DFT results

CoNiAgAl3 in P4mm | TM (remark: doubtful: it includes the strain energy of another functional's geometry) | relative energy taking the I4/mmm atomic ordering with 100% unlike-species pairs as zero -23.09 meV atom⁻¹
HfZrTi2Pd2 in P4mm | BEEF-vdW (remark: doubtful: it includes the strain energy of another functional's geometry) | relative energy taking the I4/mmm atomic ordering with 100% unlike-species pairs as zero -3.063 meV atom⁻¹